Relaxed structures from a DFT study of these cases:
- tetrakis(dimethylamido)hafnium adsorbed on a full inhibitor layer of pinacolborane (bound by HBpin + H* → BC6H12O2* + H2; 3.3 per nm²) on amorphous HfO2 with 6.7 OH per nm²
- the reaction Hf(NMe2)4 → HfC8H24N4(H)* (in which the surface's O-H bond parts, with what it took from the surface in brackets; Hf(NMe2)4 = tetrakis(dimethylamido)hafnium) at a full inhibitor layer of pinacolborane (bound by HBpin + H* → BC6H12O2* + H2; 3.3 per nm²) on amorphous HfO2 with 6.7 OH per nm²
- the reaction O-H* + Hf(NMe2)4 → O-Hf(NMe2)3* + HNMe2 (Hf(NMe2)4 = tetrakis(dimethylamido)hafnium) at a full inhibitor layer of pinacolborane (bound by HBpin + H* → BC6H12O2* + H2; 3.3 per nm²) on amorphous HfO2 with 6.7 OH per nm²
- the reaction O-[C6H12BO2]* + Hf(NMe2)4 → O-Hf(NMe2)3* + [C6H12BO2]NMe2 (Hf(NMe2)4 = tetrakis(dimethylamido)hafnium) at a full inhibitor layer of pinacolborane (bound by HBpin + H* → BC6H12O2* + H2; 3.3 per nm²) on amorphous HfO2 with 6.7 OH per nm²
- tetrakis(dimethylamido)hafnium adsorbed on a full inhibitor layer of pinacolborane (bound by HBpin + H* → BC6H12O2* + H2; 3.3 per nm²), less one molecule per cell, on amorphous HfO2 with 6.7 OH per nm²
- the reaction Hf(NMe2)4 → HfC8H24N4(H)* (in which the surface's O-H bond parts, with what it took from the surface in brackets; Hf(NMe2)4 = tetrakis(dimethylamido)hafnium) at a full inhibitor layer of pinacolborane (bound by HBpin + H* → BC6H12O2* + H2; 3.3 per nm²), less one molecule per cell, on amorphous HfO2 with 6.7 OH per nm²
- the reaction O-[C6H12BO2]* + Hf(NMe2)4 → O-Hf(NMe2)3* + [C6H12BO2]NMe2 (Hf(NMe2)4 = tetrakis(dimethylamido)hafnium) at a full inhibitor layer of pinacolborane (bound by HBpin + H* → BC6H12O2* + H2; 3.3 per nm²), less one molecule per cell, on amorphous HfO2 with 6.7 OH per nm²
- the reaction O-H* + Hf(NMe2)4 → O-Hf(NMe2)3* + HNMe2 (Hf(NMe2)4 = tetrakis(dimethylamido)hafnium) at a full inhibitor layer of pinacolborane (bound by HBpin + H* → BC6H12O2* + H2; 3.3 per nm²), less one molecule per cell, on amorphous HfO2 with 6.7 OH per nm²

They can include metastable forms and reference structures, such as a clean host or a free molecule. Learned potentials proposed many of the starting structures, and made any amorphous part.

A slab (B4C32H82Hf29N4O71), relaxed in r2SCAN+rVV10 with the first 49 atoms held:
222
Lattice="11.0452 0 0 -0.3012 10.8186 0 0 0 35" pbc="T T F"
H 3.936 6.808 6
O 4.147 7.473 6.655
H 0.503 1.544 7.021
H 2.618 3.776 7.005
O 1.034 0.885 7.479
O 1.971 3.436 7.627
H 6.892 8.544 7.691
O 1.544 9.102 7.869
O 9.528 8.735 8.066
Hf 3.057 7.979 8.209
H 4.377 10.627 8.22
O 2.018 6.307 8.3
O 4.565 9.685 8.311
O 6.901 8.257 8.61
Hf -0.088 9.996 8.559
O 10.165 4.413 8.75
Hf 2.333 1.742 8.914
O 4.261 1.958 8.916
Hf 1.026 4.792 8.981
H 6.879 6.044 8.958
O 9.872 0.572 9.287
O 6.962 5.309 9.578
O 7.571 2.533 9.751
Hf 8.725 8.243 9.782
O 1.72 0.124 9.932
Hf 5.617 9.168 10.042
O 1.548 3.061 10.13
Hf 8.717 4.309 10.109
O 3.958 7.954 10.117
Hf 5.618 2.347 10.356
O 9.403 6.454 10.389
O 10.53 9.066 10.431
O 5.564 0.263 10.567
Hf 8.797 1.012 10.78
O 7.66 9.826 10.836
O 0.983 5.385 10.872
O 5.046 4.194 10.951
O 6.887 7.56 10.973
O 9.74 2.813 11.216
Hf 6.206 5.764 11.69
O 1.466 8.172 11.661
Hf 0.733 10.249 11.7
Hf -0.152 6.857 11.828
Hf 0.517 3.438 11.92
O 7.726 4.499 11.956
O 4.279 2.079 12.061
O 6.846 1.814 12.203
Hf 3.387 7.977 12.179
O 5.192 9.052 12.168
O 9.895 0.205 12.309
O 0.954 1.484 12.354
O 4.187 6.14 12.372
O 10.287 5.045 12.597
O 2.727 10.186 12.599
Hf 5.226 0.357 12.698
Hf 7.384 8.683 12.744
O 9.394 8.107 12.822
Hf 4.052 3.933 12.876
O 2.054 4.047 13.192
O 6.813 6.843 13.441
O 6.733 10.424 13.491
Hf 7.422 3.183 13.565
O 5.802 4.359 13.667
O 0.38 9.882 13.725
O 0.379 6.883 13.918
Hf 10.717 1.064 14.011
O -0.062 3.151 14.214
O 3.058 8.068 14.258
O 8.804 1.815 14.465
O 6.317 1.783 14.639
Hf 10.273 5.145 14.574
O 4.142 10.778 14.577
O 3.781 2.688 14.703
Hf 2.2 10.111 14.721
O 8.27 4.769 14.751
Hf 10.105 8.596 14.769
O 7.865 8.665 14.93
O 1.533 1.16 15.033
Hf 1.903 3.283 15.126
Hf 7.791 0.191 15.204
O 3.314 5.206 15.218
H 4.829 7.193 15.218
Hf 7.448 6.608 15.325
Hf 1.915 6.824 15.366
O 9.543 10.499 15.408
O 9.502 6.811 15.654
O 0.842 5.078 15.785
Hf 4.891 1.413 15.935
O 5.4 6.772 15.886
O 0.998 8.631 15.877
H 9.26 3.066 16.295
O 6.539 0.414 16.745
O 3.328 0.088 16.811
O 5.443 3.276 16.909
H 6.386 3.486 16.905
Hf 4.425 5.139 16.856
H 9.758 4.654 16.969
O 0.692 2.798 17.201
O 2.895 3.486 17.205
C 9.476 3.63 17.203
O 6.931 5.377 17.221
O 2.943 6.732 17.211
H 10.073 0.95 17.33
O 7.645 7.538 17.745
H 8.551 3.702 17.771
H 3.107 7.489 17.784
H 5.607 9.161 17.848
B 1.782 3.29 17.909
C 10.541 2.915 17.993
B 2.563 10.533 18.002
H 0.187 5.596 18.146
B 7.295 6.248 18.152
H 7.614 10.372 18.158
C 10.046 1.512 18.266
H 9.121 9.459 18.395
H 9.003 1.535 18.59
O 1.763 0.254 18.666
H 5.259 7.714 18.829
H 0.962 8.224 18.804
C 5.827 8.647 18.783
O 3.192 9.569 18.795
C 8.127 9.654 18.8
H 6.958 2.661 18.854
O 4.438 5.215 18.934
C 7.311 8.383 18.872
H 10.665 0.972 18.967
C 10.8 5.224 19.078
H 9.733 5.436 19.087
O 1.455 3.591 19.218
C 0.015 3.742 19.234
O 7.376 6.122 19.541
H 6.105 0.598 19.572
H 2.218 7.25 19.589
H 9.773 7.566 19.564
H 5.477 9.276 19.594
C 1.559 8.108 19.714
H 8.253 10.09 19.798
C 6.999 2.964 19.901
H 0.226 5.75 19.908
H 10.627 9.771 19.922
H 7.659 3.82 20.018
C 2.391 9.356 19.966
C 1.538 10.653 20.039
C 7.669 7.446 20.068
H 8.254 1.396 20.237
H 5.994 3.243 20.206
B 4.129 5.076 20.194
H 3.504 1.168 20.396
C 9.133 7.549 20.443
H 0.893 7.889 20.55
C 6.361 0.774 20.622
C 10.527 3.259 20.572
H 9.449 3.435 20.6
C 0.174 10.348 20.623
N 7.44 1.789 20.72
H 1.941 1.877 20.679
H 10.734 2.205 20.737
C 2.513 0.96 20.802
H 10.966 0.421 20.903
O 4.102 3.87 20.94
H 9.302 8.463 21.013
O 3.86 6.145 21.075
H 9.427 6.703 21.064
H 5.774 7.407 21.114
H 3.823 8.249 21.117
H 6.388 10.65 21.058
H 5.484 1.149 21.151
C 3.271 9.179 21.188
C 6.811 7.674 21.297
H 3.964 10.012 21.302
H -0.073 3.835 21.384
H 1.618 4.88 21.549
H 0.307 9.754 21.53
H 6.864 8.724 21.597
H 2.605 0.729 21.865
H 6.121 5.045 22.119
H 8.432 5.021 22.067
H 7.19 7.082 22.134
H 2.643 9.137 22.085
H 1.527 6.526 22.19
C 4.132 4.219 22.326
C 3.464 5.623 22.346
C 1.944 5.532 22.359
H 6.018 3.313 22.518
C 5.601 4.304 22.726
H 2.419 2.982 22.771
Hf 8.067 1.993 22.896
H 9.888 5.352 23.013
H 0.661 0.576 23.083
H 3.977 2.229 23.12
C 8.843 5.017 23.079
H 9.853 9.52 23.068
H 5.936 10.264 23.097
N 9.605 0.734 23.236
C 3.42 3.168 23.154
H 0.056 2.216 23.322
H 1.568 5.152 23.313
H 8.126 9.798 23.273
H 5.011 6.76 23.362
C 3.951 6.529 23.466
H 3.398 7.468 23.455
C 10.945 1.172 23.597
C 9.113 10.152 23.574
N 8.749 3.705 23.676
H 8.287 5.763 23.665
H 5.748 4.52 23.785
H 4.871 0.09 23.997
C 5.663 10.795 24.009
N 6.618 1.269 24.107
H 3.352 3.488 24.198
H 3.789 6.055 24.438
H 0.073 1.068 24.679
H 9.215 9.984 24.657
H 5.92 10.149 24.861
C 9.283 3.671 25.024
H 10.34 3.973 25.042
C 6.213 1.942 25.329
H 5.125 2.091 25.354
H 9.221 2.662 25.445
H 6.684 2.923 25.414
H 8.73 4.347 25.691
H 6.485 1.353 26.217

A slab (B3C26H71Hf29N4O69), relaxed in r2SCAN+rVV10 with the first 49 atoms held:
202
Lattice="11.0452 0 0 -0.3012 10.8186 0 0 0 35" pbc="T T F"
H 3.936 6.808 6
O 4.147 7.473 6.655
H 0.503 1.544 7.021
H 2.618 3.776 7.005
O 1.034 0.885 7.479
O 1.971 3.436 7.627
H 6.892 8.544 7.691
O 1.544 9.102 7.869
O 9.528 8.735 8.066
Hf 3.057 7.979 8.209
H 4.377 10.627 8.22
O 2.018 6.307 8.3
O 4.565 9.685 8.311
O 6.901 8.257 8.61
Hf -0.088 9.996 8.559
O 10.165 4.413 8.75
Hf 2.333 1.742 8.914
O 4.261 1.958 8.916
Hf 1.026 4.792 8.981
H 6.879 6.044 8.958
O 9.872 0.572 9.287
O 6.962 5.309 9.578
O 7.571 2.533 9.751
Hf 8.725 8.243 9.782
O 1.72 0.124 9.932
Hf 5.617 9.168 10.042
O 1.548 3.061 10.13
Hf 8.717 4.309 10.109
O 3.958 7.954 10.117
Hf 5.618 2.347 10.356
O 9.403 6.454 10.389
O 10.53 9.066 10.431
O 5.564 0.263 10.567
Hf 8.797 1.012 10.78
O 7.66 9.826 10.836
O 0.983 5.385 10.872
O 5.046 4.194 10.951
O 6.887 7.56 10.973
O 9.74 2.813 11.216
Hf 6.206 5.764 11.69
O 1.466 8.172 11.661
Hf 0.733 10.249 11.7
Hf -0.152 6.857 11.828
Hf 0.517 3.438 11.92
O 7.726 4.499 11.956
O 4.279 2.079 12.061
O 6.846 1.814 12.203
Hf 3.387 7.977 12.179
O 5.192 9.052 12.168
O 9.955 0.175 12.268
O 0.984 1.481 12.337
O 4.173 6.116 12.341
Hf 5.163 0.3 12.643
O 10.28 5.04 12.576
O 2.791 10.19 12.555
Hf 4.042 3.978 12.803
O 9.399 8.107 12.807
Hf 7.376 8.678 12.761
O 2.085 3.931 13.154
O 6.76 6.865 13.469
O 6.705 10.452 13.493
Hf 7.481 3.134 13.587
O 5.8 4.3 13.609
O 0.443 9.909 13.729
O 0.406 6.87 13.891
Hf 10.78 1.063 13.988
O -0.064 3.155 14.178
O 3.012 8.12 14.239
O 8.858 1.744 14.29
O 4.46 0.086 14.546
Hf 10.255 5.147 14.554
O 8.3 4.705 14.827
Hf 10.153 8.61 14.752
Hf 2.251 10.097 14.758
H 5.73 4.948 14.914
O 7.897 8.727 14.902
O 1.576 1.226 15.043
O 6.515 1.888 14.984
O 3.89 2.863 15.074
Hf 1.856 3.317 15.118
O 3.2 5.222 15.063
Hf 7.891 0.156 15.152
Hf 7.495 6.621 15.384
Hf 1.921 6.823 15.362
O 9.602 10.518 15.391
O 9.522 6.827 15.58
O 0.771 5.054 15.785
O 5.829 5.386 15.842
O 0.977 8.633 15.859
Hf 4.9 1.403 16.023
O 6.559 0.109 16.749
O 3.082 10.781 16.715
Hf 4.169 4.767 16.832
O 3.009 6.583 17.135
H 8.71 3.375 17.172
O 2.409 3.575 17.228
O 7.201 7.102 17.292
H 2.73 0.113 17.405
H 6.282 10.191 17.402
O 0.214 2.768 17.502
O 5.04 2.884 17.508
H 8.741 1.65 17.582
H 10.093 5.328 17.552
B 1.254 3.581 17.928
C 8.881 2.66 17.977
H 3.014 6.953 18.021
H 5.14 2.856 18.475
B 7.112 7.718 18.451
C 10.27 2.775 18.569
C 9.878 5.3 18.619
O 6.721 9.058 18.573
H 8.116 2.816 18.743
O 4.586 5.358 18.748
H 10.556 0.672 18.822
H 8.799 5.266 18.769
O 0.97 4.283 19.07
H 10.239 6.234 19.051
C 10.574 4.131 19.286
C 10.592 1.571 19.44
H 4.464 9.613 19.561
O 7.417 7.18 19.69
H 9.233 9.137 19.652
H 0.608 9.77 19.734
H 6.454 0.612 19.787
H 0.903 7.418 19.756
H 2.364 9.987 19.845
H 8.167 0.193 19.855
H 0.551 1.661 19.861
B 4.615 4.815 19.956
C 6.529 9.324 19.985
H 2.652 7.416 20.059
O 4.825 3.443 20.178
H 4.835 7.985 20.157
H 9.882 1.464 20.262
C 5.064 9.046 20.277
C 6.884 10.769 20.257
C 1.447 9.855 20.44
C 1.667 7.483 20.545
C 7.494 8.278 20.625
C 8.944 8.755 20.634
C 10.308 4.135 20.776
H 9.593 7.907 20.863
H 9.251 3.94 20.972
H 1.3 10.776 21.014
H 10.55 5.12 21.176
O 4.423 5.483 21.159
H 1.575 6.601 21.179
H 7.185 0.146 21.333
H 6.989 2.554 21.271
H 10.909 3.393 21.303
N 1.526 8.702 21.313
H 4.781 9.353 21.284
H 2.3 3.923 21.352
H 9.124 9.535 21.378
H 4.993 1.095 21.561
H 3.38 1.807 21.609
C 4.99 3.247 21.603
H 6.888 4.284 21.631
C 6.486 3.301 21.887
H 6.094 7.299 21.94
C 4.398 1.904 21.985
C 7.067 7.785 21.992
C 4.226 4.483 22.186
C 2.725 4.24 22.307
H 7.795 7.056 22.357
H 10.672 1.317 22.57
H 2.244 5.175 22.6
H 7.026 8.611 22.708
H 6.708 3.09 22.935
H 10.191 7.056 22.893
H 1.339 1.081 22.959
H 4.384 1.779 23.071
H 2.501 3.49 23.069
H 4.206 8.381 23.157
C 0.32 0.945 23.34
Hf 1.226 8.991 23.314
H 5.818 5.31 23.409
H 10.85 5.508 23.433
C 4.777 5.004 23.499
H 8.706 10.529 23.527
H 4.933 9.933 23.609
N -0.233 10.378 23.679
H 4.192 5.868 23.819
C 10.636 6.538 23.752
C 4.246 9.137 23.944
H 0.218 1.604 24.217
N 0.787 7.221 24.2
N 2.925 9.645 24.236
C 9.49 10.198 24.23
H 4.701 4.239 24.277
H 9.867 6.487 24.539
H 9.304 9.146 24.46
H 4.704 8.671 24.832
H 1.708 5.505 25.02
H 3.892 0.647 25.095
H 9.351 10.774 25.157
C 1.428 6.532 25.297
C 2.944 10.602 25.321
H 2.24 0.162 25.52
H 2.333 7.062 25.599
H 0.766 6.462 26.173
H 3.326 10.154 26.251

A slab (B3C26H71Hf29N4O69), relaxed in r2SCAN+rVV10 with the first 49 atoms held:
202
Lattice="11.0452 0 0 -0.3012 10.8186 0 0 0 35" pbc="T T F"
H 3.936 6.808 6
O 4.147 7.473 6.655
H 0.503 1.544 7.021
H 2.618 3.776 7.005
O 1.034 0.885 7.479
O 1.971 3.436 7.627
H 6.892 8.544 7.691
O 1.544 9.102 7.869
O 9.528 8.735 8.066
Hf 3.057 7.979 8.209
H 4.377 10.627 8.22
O 2.018 6.307 8.3
O 4.565 9.685 8.311
O 6.901 8.257 8.61
Hf -0.088 9.996 8.559
O 10.165 4.413 8.75
Hf 2.333 1.742 8.914
O 4.261 1.958 8.916
Hf 1.026 4.792 8.981
H 6.879 6.044 8.958
O 9.872 0.572 9.287
O 6.962 5.309 9.578
O 7.571 2.533 9.751
Hf 8.725 8.243 9.782
O 1.72 0.124 9.932
Hf 5.617 9.168 10.042
O 1.548 3.061 10.13
Hf 8.717 4.309 10.109
O 3.958 7.954 10.117
Hf 5.618 2.347 10.356
O 9.403 6.454 10.389
O 10.53 9.066 10.431
O 5.564 0.263 10.567
Hf 8.797 1.012 10.78
O 7.66 9.826 10.836
O 0.983 5.385 10.872
O 5.046 4.194 10.951
O 6.887 7.56 10.973
O 9.74 2.813 11.216
Hf 6.206 5.764 11.69
O 1.466 8.172 11.661
Hf 0.733 10.249 11.7
Hf -0.152 6.857 11.828
Hf 0.517 3.438 11.92
O 7.726 4.499 11.956
O 4.279 2.079 12.061
O 6.846 1.814 12.203
Hf 3.387 7.977 12.179
O 5.192 9.052 12.168
O 9.952 0.174 12.269
O 0.981 1.479 12.336
O 4.172 6.115 12.341
Hf 5.161 0.3 12.643
O 10.281 5.039 12.575
O 2.791 10.189 12.554
Hf 4.04 3.984 12.797
O 9.399 8.106 12.806
Hf 7.375 8.678 12.762
O 2.087 3.917 13.155
O 6.756 6.864 13.469
O 6.703 10.451 13.495
Hf 7.478 3.132 13.59
O 5.795 4.295 13.61
O 0.444 9.909 13.729
O 0.407 6.868 13.89
Hf 10.779 1.062 13.988
O -0.066 3.154 14.18
O 3.014 8.12 14.239
O 8.857 1.743 14.291
O 4.455 0.094 14.546
Hf 10.254 5.146 14.553
O 8.298 4.705 14.823
Hf 10.155 8.607 14.752
Hf 2.25 10.096 14.759
H 5.73 4.946 14.915
O 7.897 8.725 14.901
O 1.576 1.225 15.043
O 6.515 1.885 14.99
O 3.892 2.871 15.119
Hf 1.854 3.317 15.124
O 3.198 5.217 15.052
Hf 7.892 0.154 15.153
Hf 7.494 6.62 15.384
Hf 1.924 6.82 15.363
O 9.603 10.516 15.391
O 9.521 6.826 15.577
O 0.769 5.054 15.784
O 5.829 5.384 15.842
O 0.977 8.631 15.858
Hf 4.904 1.393 16.037
O 3.082 10.771 16.717
O 6.564 0.099 16.752
Hf 4.168 4.744 16.822
O 3.016 6.572 17.127
H 8.693 3.379 17.182
O 2.396 3.577 17.237
O 7.21 7.099 17.293
H 2.73 0.099 17.408
H 6.295 10.183 17.408
O 0.2 2.772 17.511
O 5.04 2.867 17.523
H 10.089 5.331 17.545
H 8.731 1.653 17.589
B 1.24 3.587 17.936
C 8.866 2.662 17.985
H 3.028 6.937 18.015
H 5.143 2.85 18.49
B 7.123 7.713 18.453
C 10.255 2.783 18.577
C 9.866 5.309 18.611
O 6.742 9.057 18.576
O 4.583 5.341 18.738
H 10.542 0.681 18.845
H 8.101 2.814 18.752
H 8.787 5.276 18.755
H 10.227 6.244 19.04
O 0.954 4.29 19.077
C 10.557 4.142 19.288
C 10.578 1.585 19.456
H 4.475 9.592 19.526
O 7.417 7.171 19.694
H 0.888 7.445 19.732
H 9.237 9.122 19.672
H 0.615 9.796 19.74
H 6.451 0.603 19.803
H 2.377 9.977 19.824
H 8.165 0.19 19.886
H 0.537 1.678 19.878
B 4.601 4.807 19.95
H 2.637 7.407 20.034
C 6.532 9.315 19.988
H 4.84 7.969 20.138
O 4.817 3.438 20.184
H 9.869 1.484 20.279
C 5.062 9.032 20.257
C 6.879 10.759 20.275
C 1.467 9.862 20.433
C 1.654 7.488 20.521
C 7.49 8.266 20.633
C 8.941 8.741 20.652
C 10.278 4.155 20.776
H 9.587 7.891 20.883
H 9.223 3.939 20.963
H 1.348 10.784 21.011
O 4.393 5.483 21.146
H 1.546 6.602 21.146
H 10.491 5.15 21.169
H 6.971 2.563 21.312
H 10.888 3.431 21.315
H 2.273 3.919 21.328
N 1.538 8.703 21.3
H 4.758 9.344 21.255
H 7.168 0.127 21.353
H 9.119 9.518 21.398
H 4.976 1.101 21.576
H 3.36 1.809 21.612
C 4.965 3.253 21.613
H 6.859 4.297 21.656
C 6.458 3.314 21.915
H 6.079 7.288 21.935
C 4.375 1.91 21.995
C 7.053 7.771 21.995
C 4.189 4.49 22.178
C 2.688 4.241 22.286
H 7.776 7.04 22.365
H 10.623 1.26 22.552
H 2.2 5.174 22.573
H 7.008 8.595 22.713
H 1.295 1.065 22.938
H 10.2 7.054 22.913
H 6.666 3.113 22.968
H 2.462 3.492 23.048
H 4.355 1.789 23.08
H 4.238 8.421 23.147
C 0.28 0.911 23.324
Hf 1.237 8.98 23.302
H 5.764 5.327 23.413
C 4.721 5.026 23.492
H 10.851 5.501 23.452
H 4.926 9.996 23.581
H 8.692 10.446 23.556
N -0.241 10.344 23.68
H 4.134 5.897 23.789
C 10.654 6.536 23.767
C 4.262 9.186 23.927
H 0.166 1.578 24.194
N 0.821 7.208 24.191
N 2.929 9.663 24.219
H 4.629 4.273 24.28
C 9.493 10.145 24.252
H 9.334 9.094 24.504
H 9.901 6.501 24.569
H 4.736 8.739 24.815
H 1.724 5.493 25.034
H 3.856 0.692 25.05
H 9.354 10.736 25.171
C 1.457 6.528 25.297
C 2.932 10.634 25.292
H 2.221 0.17 25.496
H 2.37 7.051 25.589
H 0.796 6.478 26.175
H 3.334 10.207 26.224

A slab (B3C26H71Hf29N4O69), relaxed in r2SCAN+rVV10 with the first 49 atoms held:
202
Lattice="11.0452 0 0 -0.3012 10.8186 0 0 0 35" pbc="T T F"
H 3.936 6.808 6
O 4.147 7.473 6.655
H 0.503 1.544 7.021
H 2.618 3.776 7.005
O 1.034 0.885 7.479
O 1.971 3.436 7.627
H 6.892 8.544 7.691
O 1.544 9.102 7.869
O 9.528 8.735 8.066
Hf 3.057 7.979 8.209
H 4.377 10.627 8.22
O 2.018 6.307 8.3
O 4.565 9.685 8.311
O 6.901 8.257 8.61
Hf -0.088 9.996 8.559
O 10.165 4.413 8.75
Hf 2.333 1.742 8.914
O 4.261 1.958 8.916
Hf 1.026 4.792 8.981
H 6.879 6.044 8.958
O 9.872 0.572 9.287
O 6.962 5.309 9.578
O 7.571 2.533 9.751
Hf 8.725 8.243 9.782
O 1.72 0.124 9.932
Hf 5.617 9.168 10.042
O 1.548 3.061 10.13
Hf 8.717 4.309 10.109
O 3.958 7.954 10.117
Hf 5.618 2.347 10.356
O 9.403 6.454 10.389
O 10.53 9.066 10.431
O 5.564 0.263 10.567
Hf 8.797 1.012 10.78
O 7.66 9.826 10.836
O 0.983 5.385 10.872
O 5.046 4.194 10.951
O 6.887 7.56 10.973
O 9.74 2.813 11.216
Hf 6.206 5.764 11.69
O 1.466 8.172 11.661
Hf 0.733 10.249 11.7
Hf -0.152 6.857 11.828
Hf 0.517 3.438 11.92
O 7.726 4.499 11.956
O 4.279 2.079 12.061
O 6.846 1.814 12.203
Hf 3.387 7.977 12.179
O 5.192 9.052 12.168
O 9.95 0.173 12.271
O 0.979 1.476 12.335
O 4.171 6.114 12.338
Hf 5.162 0.301 12.643
O 10.28 5.038 12.575
O 2.791 10.187 12.553
Hf 4.04 3.988 12.796
O 9.399 8.104 12.806
Hf 7.375 8.678 12.762
O 2.087 3.909 13.152
O 6.757 6.864 13.469
O 6.703 10.452 13.494
Hf 7.479 3.13 13.592
O 5.796 4.296 13.612
O 0.444 9.908 13.728
O 0.407 6.867 13.889
Hf 10.779 1.061 13.987
O -0.066 3.153 14.179
O 3.016 8.118 14.238
O 8.857 1.742 14.292
O 4.452 0.096 14.543
Hf 10.254 5.145 14.553
O 8.298 4.705 14.826
Hf 10.156 8.606 14.752
Hf 2.25 10.094 14.758
H 5.732 4.943 14.912
O 7.896 8.726 14.9
O 1.577 1.224 15.043
O 6.513 1.883 14.988
O 3.197 5.212 15.042
O 3.894 2.874 15.129
Hf 1.853 3.314 15.124
Hf 7.893 0.151 15.153
Hf 7.492 6.618 15.385
Hf 1.927 6.816 15.362
O 9.604 10.514 15.389
O 9.519 6.825 15.575
O 0.771 5.054 15.782
O 5.83 5.38 15.843
O 0.977 8.627 15.856
Hf 4.906 1.386 16.039
O 3.088 10.757 16.715
O 6.566 0.099 16.751
Hf 4.168 4.728 16.814
O 3.015 6.559 17.125
H 8.688 3.45 17.184
O 2.387 3.569 17.234
O 7.208 7.102 17.294
H 2.747 0.06 17.421
H 6.295 10.182 17.407
O 0.181 2.789 17.524
O 5.037 2.854 17.528
H 10.111 5.368 17.525
H 8.681 1.729 17.603
B 1.233 3.592 17.937
C 8.843 2.737 17.993
H 3.027 6.913 18.017
H 5.138 2.841 18.495
B 7.107 7.717 18.452
C 10.232 2.832 18.588
C 9.893 5.365 18.59
O 6.722 9.061 18.568
O 4.579 5.325 18.73
H 8.815 5.36 18.741
H 8.082 2.916 18.757
H 10.474 0.727 18.884
H 10.278 6.298 19.004
O 0.96 4.313 19.071
C 10.56 4.194 19.283
C 10.525 1.638 19.483
H 4.449 9.594 19.498
O 7.392 7.18 19.697
H 9.209 9.132 19.675
H 6.425 0.616 19.788
H 0.879 7.485 19.755
H 0.583 9.835 19.756
H 8.138 0.2 19.869
H 0.481 1.715 19.912
B 4.592 4.8 19.945
H 2.338 10.062 19.864
H 2.631 7.496 20.031
C 6.504 9.326 19.978
H 4.813 7.982 20.139
O 4.808 3.433 20.191
C 5.033 9.047 20.241
H 9.805 1.563 20.3
C 6.853 10.771 20.26
C 1.654 7.546 20.534
C 1.424 9.917 20.459
C 7.459 8.281 20.633
C 8.908 8.758 20.656
C 10.283 4.232 20.77
H 9.556 7.914 20.899
H 1.573 0.012 21.043
H 9.219 4.072 20.959
O 4.38 5.486 21.136
H 10.547 5.219 21.152
H 1.58 6.656 21.158
H 4.722 9.374 21.233
H 7.144 0.141 21.336
H 6.968 2.583 21.322
H 10.857 3.485 21.317
H 2.269 3.908 21.324
N 1.514 8.754 21.318
H 9.077 9.544 21.396
H 4.979 1.111 21.604
H 3.36 1.81 21.648
C 4.959 3.262 21.622
H 6.847 4.317 21.652
C 6.452 3.335 21.92
H 6.04 7.309 21.932
C 4.379 1.92 22.02
C 7.015 7.791 21.994
C 4.177 4.5 22.176
C 2.677 4.246 22.279
H 7.734 7.059 22.37
H 2.183 5.181 22.549
H 10.601 1.319 22.583
H 6.968 8.618 22.708
H 10.176 7.104 22.919
H 1.27 1.123 22.989
H 6.666 3.143 22.974
H 4.369 1.809 23.107
H 2.449 3.507 23.051
H 4.183 8.46 23.13
Hf 1.205 9.022 23.321
C 0.251 0.962 23.36
H 5.746 5.35 23.409
H 10.825 5.546 23.442
C 4.704 5.047 23.487
H 4.892 10.02 23.582
H 8.664 10.506 23.552
N -0.272 10.389 23.694
H 4.114 5.919 23.776
C 10.63 6.577 23.769
C 4.224 9.211 23.922
H 0.125 1.616 24.237
N 0.796 7.244 24.202
N 2.899 9.696 24.238
C 9.456 10.182 24.248
H 4.611 4.3 24.279
H 9.288 9.125 24.471
H 9.875 6.534 24.568
H 4.704 8.745 24.798
H 1.702 5.519 25.02
H 3.847 0.705 25.094
H 9.311 10.748 25.18
C 1.435 6.55 25.297
C 2.919 10.648 25.327
H 2.212 0.188 25.545
H 2.347 7.069 25.595
H 0.776 6.488 26.176
H 3.326 10.202 26.247
